Computed values

DFT-HSE06 predicts that a B interstitial defect in alpha-quartz SiO$_{2}$ (space group P3$_{2}$21) (total spin moment of 0 μB in the +1 charge state and 1 μB in the 0 charge state, with a metastable structure in the 0 charge state) (remark: one charge is never the lowest (negative U)) has a mass-weighted displacement ΔQ between the charge states (+1/0) of 5.16 amu^½ Å and a largest displacement of an atom between the charge states (+1/0) of 0.40 Å.
DFT-r2SCAN gives an O atom (neighbours In at 2.14 Å (which has 6 O), In at 2.19 Å (6 O), In at 2.21 Å (6 O), In at 2.24 Å (4 O); 2.81 Å from the defect) at an O vacancy with one H 2.5 Å away (charge 0; as H on metal; the missing O was bonded to 3 In and 1 Zn; the metals nearest to the vacant site are In at 2.0 Å, In at 2.4 Å, In at 2.5 Å, In at 2.5 Å and Zn at 3.7 Å) in amorphous In-Zn oxide (In:Zn = 5:1) (remark: a learned potential made the glass; it may ionize in a larger cell; this form is never the stable one in HSE06) a net s spin on the atom (in its PAW sphere) of 0.007 electrons and a net p spin on the atom (in its PAW sphere) of 0.052 electrons.
HSE06 on r2SCAN geometries gives an O atom (neighbours Zn at 1.88 Å (which has 3 O), Zn at 1.88 Å (3 O), Zn at 1.99 Å (3 O), In at 2.28 Å (5 O); 2.93 Å from the defect) at an O vacancy holding one H (charge +1; as H on metal; the missing O was bonded to 1 Ga and 2 Zn; nearest metals Ga at 1.9 Å, Zn at 1.9 Å, Zn at 2.5 Å, Ga at 3.3 Å and Zn at 3.4 Å) in amorphous oxide with a metal composition of In:Ga:Zn = 1:1:2 (remark: such values missed their lab check; a learned potential made the glass) a quadrupole coupling C_Q of ¹⁷O of -1.94 MHz and a field-gradient asymmetry η of 0.56.
r2SCAN ΔSCF on r2SCAN+rVV10 geometries predicts that a C atom (bonded to H, 2 C and Ru; C-C 1.42 to 1.43 Å, C-Ru 2.13 Å; one of 7 alike) of intact adsorbed RuCp2 on bare GaN(10$\bar{1}$0) surface (at a coverage of 1.01/nm²) (remark: not checked against measurements; partly dissociated, with a bond stretched by over 18%) has a core-level C 1s binding-energy shift (relative to C bonded to H, 2 C and Ru in gaseous RuCp2) of -0.31 eV, an initial-state part of the C 1s shift (relative to C bonded to H, 2 C and Ru in gaseous RuCp2) of 0.92 eV and a final-state (screening) part of the C 1s shift (relative to C bonded to H, 2 C and Ru in gaseous RuCp2) of -1.23 eV.
DFT-PBEsol predicts that randomly placed Ga atoms on Al sites in RuAl intermetallic (space group Pm$\bar{3}$m) (concentration 50% on the aluminum sublattice, 25.0 per 100 sites overall) has a density of states at the Fermi level of 0.80 states/(eV atom).
LDA on r2SCAN+rVV10 geometries gives a slab model of the orthorhombic Pca21 HfO$_{2}$ (011) surface (free-standing, 8 cation layers) (bulk P along [001], H$_{2}$O surface density of 3 per 37 Å² on each of the two faces) (remark: the same calculation in r2SCAN+rVV10 missed its lab check; includes the effect of the field from its faces' net charge; the bare film is only metastable) an energy change from the bare film (per H2O taken up, negative if favorable) of -1.794 eV.
DFT-r2SCAN predicts that the 11 O atoms (those within 4 Å of the defect) at an O vacancy (charge +2; the missing O was bonded to 4 Zn; nearest metals Zn at 1.9 Å, Zn at 2.1 Å, Zn at 2.4 Å, Zn at 3.0 Å and Zn at 3.3 Å) in Ga-Zn-O in the amorphous phase (Ga:Zn at. ratio 1:2) (remark: not checked against measurements; a learned potential made the glass; without the cell's charged background, about 0.2 eV higher per unit of positive charge) has a mean initial-state O 1s binding-energy shift (relative to the same atoms without the defect) of 0.00 eV.
r2SCAN ΔSCF on r2SCAN+rVV10 geometries predicts that a surface W atom (bonded to 10 W, and to N of the adsorbate; 0.1 Å above the adsorbate-free surface's top heavy atom; one of 2 alike) beside intact adsorbed NH2 on clean (110) surface of tungsten (at a coverage of 0.88/nm²) (remark: its lab check passed, but had no case like this; at best metastable, as a reacted form is lower) has a core-level W 4f7/2 binding energy (from the Fermi level, calibrated to one measured line) of 31.29 eV, a core-level W 4f7/2 binding-energy shift (relative to the substrate's own line) of -0.10 eV, an initial-state part of the W 4f7/2 shift (relative to the substrate's own line) of 0.06 eV and a final-state (screening) part of the W 4f7/2 shift (relative to the substrate's own line) of -0.16 eV.
r2SCAN + T-matrix gives a Ru interstitial defect in c-Si (neutral charge state, spin magnetic moment 2 μ$_{B}$) (remark: not checked against measurements; leaves out scattering by the defect's spin or reorientation) a lowest resonant phonon-scattering frequency (sharp or broad, from the scattering phase shifts) of 3.2 THz.
DFT-r2SCAN gives cleavage on the (10-11) plane of TiB2 (space group P6/mmm) (AlB2-type structure, cut between atomic planes 1.36 Å apart, with B outermost on both sides) a density of broken bonds of 55.7 per nm² and a longitudinal elastic stiffness along the plane's normal of 623 GPa.
r2SCAN-D4//ωB97X-D3(BJ) gives the product complex of the gas-phase protolysis Sc(MeCp)3 + HI → Sc(MeCp)2I + MeCpH (singlet; MeCpH: 1-methylcyclopentadiene) (remark: not checked against measurements) an enthalpy at 298 K relative to the separated reactants of -143.4 kJ/mol.
r2SCAN ΔSCF predicts that an In atom (neighbours O at 2.09, 2.14, 2.14, 2.19, 2.30 and 2.49 Å; nearest metal Ga at 3.25 Å; 2.03 Å from the defect) at an O vacancy (charge +2; the missing O was bonded to 2 In and 1 Ga; nearest metals In at 2.0 Å, In at 2.1 Å, Ga at 2.4 Å, In at 2.9 Å and Ga at 3.4 Å) in In-Ga-O in the amorphous phase (In:Ga at. ratio 2:1) (remark: not checked against measurements; a learned potential made the glass; includes a lasting rearrangement of the glass; without the cell's charged background, about 0.2 eV higher per unit of positive charge) has a core-level In 3d binding-energy shift (relative to its element's mean in the defect-free film) of 0.08 eV.
HSE06 on r2SCAN geometries predicts that a Zn atom (bonded to 4 O; 2.94 Å from the defect) at an O vacancy with one H 2.9 Å away (charge -1; as H on metal; the missing O was bonded to 4 Zn; the metals nearest to the vacant site are Zn at 1.5 Å, Zn at 1.6 Å, Zn at 1.8 Å, Zn at 2.3 Å and Zn at 3.2 Å) in In-Zn-O in the amorphous phase (In:Zn at. ratio 1:2) (remark: such values missed their lab check; a learned potential made the glass; it may ionize in a larger cell; metals trap two of the electrons, and in HSE06 such forms are almost never as stable as charge +1) has a quadrupole coupling C_Q of ⁶⁷Zn of 34.7 MHz.
PW6B95-D3(BJ)//ωB97X-D3(BJ) predicts that gas-phase ligand exchange between GaH$_{2}$F and SiH$_{4}$ to form GaH$_{3}$ and SiH$_{3}$F (remark: not checked against measurements) has an activation enthalpy at 298 K (from separated reactants, singlet path) of 16.6 kJ/mol.
transition-state theory on RPBE with r2SCAN+rVV10's prefactor predicts that a single Pt adatom at a square-microfacet (A-type) step on the Ag(111) surface (remark: the same calculation in r2SCAN+rVV10 missed its lab check on barriers; the adatom is metastable, as it's lower once it enters or rearranges the surface; the prefactor is assumed, and may be tenfold off) has a rate per path of descending the step by exchange (25 °C) of 3.7e+10 s⁻¹.
DFT-r2SCAN predicts that Si incorporated on the Zr sublattice complexed with a F interstitial defect in monoclinic ZrO$_{2}$ (charge -1, C1 symmetry, local vibrational mode: the highest of 4, shared by the defect's Si and F) (remark: its lab check passed, but had no case like this) has a harmonic wavenumber of 1066 cm-1, a harmonic wavenumber (³⁰Si in place of ²⁸Si at the defect's Si) of 1050 cm-1 and a harmonic wavenumber (¹⁸O in place of ¹⁶O at an O 1.60 Å from the defect's Si) of 1058 cm-1.